Within LDA, the (111) surface of Au3Zn [Pm-3m] (4.6 Å film) is found to have a work function of 5.21 eV. Within PBE, the (100) surface plane of Li₂Sn₅ [P4/mbm] (5.1 Å film) is found to have a work function of 3.65 eV.